compound  case  functional  remark  ΔBE(In 3d) relative to the In mean in the defect-free film [eV]
am-InGaZnO₄  In atom (neighbours O at 2.05, 2.11, 2.15, 2.17 and 2.20 Å; nearest metal Zn at 3.01 Å; 2.26 Å from the defect) at an O vacancy (charge +2; the missing O was bonded to 2 In, 1 Ga and 1 Zn; nearest metals In at 2.3 Å, In at 2.3 Å, Zn at 2.5 Å, Ga at 2.9 Å and Ga at 3.2 Å)  LAK ΔSCF on r2SCAN geometries  not checked against measurements; a learned potential made the glass; without the cell's charged background, about 0.2 eV higher per unit of positive charge  0.48